## Al1 F6 Y1 (space group Fm-3m), +3% (001) biaxial strain, out-of-plane dimension fixed
HISS results
calculated direct band gap: 10.36 eV
elastic strain energy: 22.30 meV/atom
avg. in-plane stress (+ = tension): 7.025 GPa

## Ra2SrHf2O7 (space group I4/mmm)
GGA-PBEsol results
formation energy per atom: -3.2 eV atom⁻¹

## Au3 Se4 V1 (space group P-43m)
GGA-PBEsol results
formation energy per atom: -0.2 eV atom⁻¹

## Ni1 O8 Re2 (space group P-3m1), +3% (0001) biaxial strain, out-of-plane dimension fixed
SCAN+rVV10 results
highest spin moment of any atom: 1.727 μ_B
elastic strain energy: 10.00 meV/atom
avg. in-plane stress (+ = tension): 3.796 GPa

## Cl2 Cs2 I2 Mg1 (space group I4/mmm)
HISS results
calculated band gap: 5.1 eV

## Se8 Ti3 Zr1 (space group Cm)
GGA-PBEsol results
mean separation ⟨d⟩ between zirconium and its 7 closest neighbors: 2.719 angstrom
mean separation ⟨d⟩ between titanium and its 7 closest neighbors: 2.634 angstrom

## As1 Au1 (space group P4/nmm), using the InAs cell parameters
rVV10 results
lowest zone-center optical phonon frequency (negative if imaginary): -52.34 cm-1

## As4 Ba3 Mg2 Sr1 (space group Cm)
HSE results
calculated band gap: 1.6 eV

## Au1 Ga1 Hf1 (space group F-43m)
MS2 results
formation energy per atom: -0.5 eV atom⁻¹

## Ge1 Si2 Sn2 (space group R3m)
GGA-PBEsol results
average DOS within approximately ±0.2 eV of the Fermi level: 0.056 states/eV per atom

## In1 Nb1 O4 (space group Pnc2), under biaxial strain of -1.2% in the (001) plane
GGA-PBEsol results
total (electronic + ionic) dielectric constant: 20

## Ni5 Ti1 (space group Cmmm), -3% [001] uniaxial strain, lateral dimensions fixed
r²SCAN results
mean nearest-neighbour distance: 2.447 angstrom
shortest Ni nearest-neighbour distance: 2.436 angstrom
largest Ni–ligand distance in the first coordination shell: 2.520 angstrom

## antiperovskite Li3TeH
HSE12 results
calculated direct band gap: 4.832 eV

## zinc blende MgSe, under biaxial strain of +1.5% in the (001) plane
r2SCAN+D3(BJ) results
elastic strain energy: 1.579 meV/atom
avg. in-plane stress (+ = tension): 0.638 GPa

## Pb2NH (space group P-3m1)
HSE results
remark: without LO-TO splitting
highest phonon wavenumber at q = 0 (without LO–TO splitting): 541 cm-1

## LaPtSn (space group P-6m2)
rev-vdW-DF2 results
calculated band gap: 0.0 eV

## Al5 P3 Sb2 (space group R3m)
GGA-PBEsol results
remark: doubtful: two programs disagree under PBEsol
c-axis κ_lat at 300 K: 12.35 W m⁻¹ K⁻¹

## AuP2 (space group P21/c)
r²SCAN results
volume per atom: 19 Å³/atom

## MnPdO4 (space group P-1)
r2SCANh results
highest spin moment of any atom: 2.940 μ_B

## TiZrAg (space group I4mm)
HSE results
remark: doubtful: it includes the strain energy of another functional's geometry
formation energy per atom: -0.1 eV atom⁻¹

## VCrTi2Ta2C6 (space group C2)
r²SCAN results
remark: doubtful
density: 8.600 g/cm^3
mean nearest-neighbour distance: 2.149 angstrom
lattice parameter a: 5.317 angstrom
lattice constant b: 9.160 angstrom
lattice parameter c: 5.318 angstrom
angle β between the conventional lattice vectors a and c: 109.4 °

## pyrochlore Lu2Ti2O7
DD-RSH-CAM+SOC results
calculated band gap: 5.5 eV

## Ge1 O4 Pt1 (space group P2/m)
GGA-PBEsol results
remark: without LO-TO splitting
highest phonon wavenumber at q = 0 (without LO–TO splitting): 786 cm-1

## Tl4As3Bi (space group P-43m)
MACE-MPA-0 (machine-learned potential) results
remark: without LO-TO splitting
highest phonon wavenumber at q = 0 (without LO–TO splitting): 137 cm-1

## Hf3 N1 Ta1 (space group Pm-3m)
LDA (VWN) results
average DOS within approximately ±0.2 eV of the Fermi level: 0.568 states/eV per atom

## C1 N4 Nb4 V1 (space group P-6m2)
r²SCAN results
average DOS within approximately ±0.2 eV of the Fermi level: 0.294 states/eV per atom

## A15 W, under biaxial strain of -0.75% in the (001) plane
AM05 results
average DOS within approximately ±0.2 eV of the Fermi level: 0.301 states/eV per atom
elastic strain energy: 4.200 meV/atom
avg. in-plane stress (+ = tension): -5.706 GPa

## Ba2LaRuO6 (space group R-3), -1% uniaxial strain along [11-20]
HSE results
remark: not the ground state; without LO-TO splitting
highest phonon wavenumber at q = 0 (without LO–TO splitting): 760 cm-1

## Na2 O6 Te1 Ti1 (space group R-3)
GGA-PBEsol results
volume per atom: 11 Å³/atom

## As1 P1 Zr2 (space group R3m)
MACE-MPA-0 (machine-learned potential) results
bulk modulus: 126 GPa

## SrPH (space group R3m)
DFT-LDA results
average electron effective mass: 0.38 m_0

## La1 O2 Y1 (space group R-3m)
GGA-PBEsol results
lattice parameter a: 3.819 angstrom
lattice parameter c: 19.32 angstrom
density: 5.304 g/cm^3
mean nearest-neighbour distance: 2.227 angstrom